Computed values

| Formula | Space group | Case | Method | Work function [eV] |
|---|---|---|---|---|
| tetragonal Mn$_{2}$YGe$_{2}$ | I4/mmm | (0 0 1) facet, Ge termination above 2 Mn | DFT-r2SCAN | 4.9 |
| orthorhombic TiSe (titanium monoselenide) | Pnma | (0 0 1) facet, Se termination above Ti | DFT-r2SCAN | 4.1 |
| tetragonal Ir$_{5}$Mg$_{2}$SiB$_{2}$ | P4/mbm | (2 1 0) facet, 2 Ir termination above 2 B | DFT-r2SCAN | 5.2 |
| hexagonal Fe$_{3}$Mn | P6$_{3}$/mmc | (10$\bar{1}$1) facet, 2 Fe termination above 2 Fe | DFT-r2SCAN | 4.2 |